First-principles data

At the the learned potential PET-MAD, at its own relaxed structure and not DFT's level, KPa2TiP4 [R-3m] shows a volume in a learned potential, at its own relaxed structure of 22.44 Å³ per atom, a formation energy in a learned potential, at its own relaxed structures of -1.289 eV per atom and an energy above rivals in a learned potential, at its own relaxed structures of 82 meV per atom.
At the the learned potential PET-OMATPES, at its own relaxed structure and not DFT's level, BaNi13 [Fm-3c] shows a volume in a learned potential, at its own relaxed structure of 12.74 Å³ per atom, a formation energy in a learned potential, at its own relaxed structures of 0.029 eV per atom and an energy above rivals in a learned potential, at its own relaxed structures of 40 meV per atom.
At the the learned potential PET-MAD, at its own relaxed structure and not DFT's level, Mg2Ir12As7 [P-6] shows a volume in a learned potential, at its own relaxed structure of 15.79 Å³ per atom, a formation energy in a learned potential, at its own relaxed structures of -0.114 eV per atom and an energy above rivals in a learned potential, at its own relaxed structures of 259 meV per atom.
According to the learned potential PET-OMATPES, at its own relaxed structure and not DFT's, UCo3Si2 [P6/mmm] has a volume in a learned potential, at its own relaxed structure of 13.48 Å³ per atom, a formation energy in a learned potential, at its own relaxed structures of -0.465 eV per atom and an energy above rivals in a learned potential, at its own relaxed structures of 69 meV per atom.
According to the learned potential PET-MAD, at its own relaxed structure and not DFT's, Ru2Pt12As7 [R-3] has a volume in a learned potential, at its own relaxed structure of 16.75 Å³ per atom, a formation energy in a learned potential, at its own relaxed structures of -0.153 eV per atom and an energy above rivals in a learned potential, at its own relaxed structures of 165 meV per atom.